Simulation summary

formula  space group  case  theory  result
Rb4BeP2  -  (11-20) film, about 9 Å thick (on the ordered crystal's own axes), with Mg for the outermost Be  DFT (r2SCAN)  electron affinity (EA) 2.1 eV
Mg11InY16Ga4  I4/mmm  -  TM  electronic density of states near the Fermi level (within about 0.4 eV) 0.841 states/eV per atom